Relaxed structures from a DFT study of these cases:
- bulk wurtzite Zn0.67Mg0.33O; ordered alloy with zigzag chains of the rarer cation, stress-free
- bulk rock-salt TiC; stress-free
- a shorted capacitor of wurtzite Zn0.67Mg0.33O (0001) between C-ended TiC(111) electrodes; 8 cation planes thick, ordered alloy with zigzag chains of the rarer cation, rock-salt TiC strained to fit the film, single domain

They can include metastable forms, forms that only their symmetry keeps from distorting, and reference structures, such as a clean host or a free molecule. Many lattices were held, and may come from another functional. Learned potentials proposed many of the starting structures, and made any amorphous part.

A periodic stack of film and electrode (12 C, 8 Mg, 24 O, 9 Ti and 16 Zn atoms), relaxed in r2SCAN+rVV10 with its third lattice vector free:
69
Lattice="5.6074 0 0 -2.8037 4.8578 0 -0.3508 -2.2871 29.7748" pbc="T T T"
Mg 3.95 0.618 0.455
O 5.4 0.064 1.784
O 2.962 1.638 1.895
O 0.039 3.197 1.88
Mg 1.757 0.045 2.134
Zn 1.938 3.192 2.421
Zn -0.865 1.691 2.726
O 1.794 -0.002 4.247
O 1.845 3.236 4.429
O -0.949 1.619 4.636
Mg 0.003 -0.039 5.037
Zn 2.714 1.568 4.98
Zn -0.025 3.331 4.996
O 0.019 -0.018 7.009
O 2.76 1.594 6.991
O -0.021 3.275 7.001
Zn -0.953 1.621 7.51
Mg 1.858 0.002 7.648
Zn 1.854 3.23 7.57
O -0.957 1.597 9.534
O 1.827 -0.007 9.612
O 1.852 3.237 9.571
Zn 2.792 1.619 10.143
Zn -0.024 3.209 10.124
Mg -0.045 -0.005 10.176
O 2.796 1.606 12.141
O -0.012 3.227 12.117
O -0.001 -0.009 12.169
Mg 1.886 -0.019 12.712
Zn -0.946 1.629 12.726
Zn 1.843 3.214 12.713
O 1.874 -0.016 14.7
O -0.964 1.634 14.718
O 1.819 3.22 14.709
Mg -0.01 -0.009 15.214
Zn 2.752 1.609 15.32
Zn -0.036 3.251 15.454
O -0.183 -0.014 17.175
Zn -1.488 1.448 17.422
C 0.106 2.929 17.483
Zn 2.198 3.007 17.535
C 2.501 -1.229 18.512
Mg 0.944 0.909 18.48
C 2.094 -0.626 19.614
O -0.625 0.967 19.829
O 2.071 2.484 19.817
Ti 3.113 0.961 20.849
Ti 0.215 -0.747 20.907
Ti 0.287 2.519 20.93
C 3.987 -0.682 22.025
C 1.184 0.911 22.041
C -1.604 2.558 22.032
Ti -0.693 0.93 23.237
Ti 2.123 -0.66 23.263
Ti 2.123 2.563 23.361
C 3.083 0.912 24.448
C 0.221 -0.726 24.534
C 0.278 2.581 24.523
Ti 1.004 0.898 25.638
Ti 3.906 -0.453 25.705
Ti -1.486 2.552 25.694
O -0.594 0.934 26.577
C 1.973 -0.792 26.943
C 2.503 1.713 27.14
C 2.318 0.436 27.317
Zn 0.626 -1.755 28.351
O -0.96 -0.837 28.839
O -0.935 2.545 29.648
Zn -0.702 0.73 29.701
